| Formula | Symmetry | Case | Method | Remark | Calculated band gap (at a rigid opening of 0.25 Å) [eV] | Calculated band gap (at a rigid opening of 0.45 Å) [eV] | Calculated band gap (at a rigid opening of 0.6 Å) [eV] | Calculated band gap (at a rigid opening of 0.65 Å) [eV] | Calculated band gap (at a rigid opening of 0.9 Å) [eV] | Calculated band gap (at a rigid opening of 1.4 Å) [eV] |
|---|---|---|---|---|---|---|---|---|---|---|
| Si | Fd-3m | cleavage through a sheet of Ge on Si sites in the (111) plane, 1.95 Ge per nm² or 1 per 4 primitive cells of the plane, neutral cell, cut between atomic planes 2.36 Å apart | r²SCAN | on a k-mesh that may miss the band edges | 0.78 | 0.74 | 0.66 | 0.63 | 0.45 | 0.15 |